Formula; Symmetry; Theory; Theoretical abs(E_g,opt − 5.2 eV) [eV]
LiLa2NbO6; R-3, no. 148; derived from G0W0 with the Bethe-Salpeter equation (from r2SCAN); 0.36
NaLiO; P4/nmm, no. 129; derived from G0W0 with the Bethe-Salpeter equation (from r2SCAN); 0.71
Cs2SrCaH6; Fm-3m; derived from G0W0 with the Bethe-Salpeter equation (from r2SCAN); 0.19